First-principles data

Task: estimate the one-shot HSE06 on r2SCAN+rVV10 orbitals and geometries result for a free-standing Hf0.5Zr0.5O2 slab (parent phase: monoclinic P21/c, orientation: (001), cation layers: 6) (1 H2O adsorbed on each side of the slab per 27 Å² cell, alternating Hf and Zr cation planes) (remark: not checked against measurements; sensitive to the arrangement of H).
Answer: change in ionisation energy from the bare film (from the bulk band edge, mean of both faces) -0.60 eV

Task: estimate the one-shot HSE06 on r2SCAN+rVV10 orbitals and geometries result for a free-standing (010) film of 6 cation layers cut from polar orthorhombic (Pca21) ZrO2 (polar axis c, with 1 H2O taken up on each face per 27 Å² cell) (remark: not checked against measurements; sensitive to the arrangement of H).
Answer: change in ionisation energy from the bare film (from the bulk band edge, mean of both faces) -0.74 eV

Task: estimate the one-shot HSE06 on r2SCAN+rVV10 orbitals and geometries result for a free-standing (-111) film of 5 cation layers cut from monoclinic (P21/c) HfO2 (with 2 × (O replaced by NH) on each face per 44 Å² cell) (remark: not checked against measurements; sensitive to the arrangement of H).
Answer: change in ionisation energy from the bare film (from the bulk band edge, mean of both faces) -1.20 eV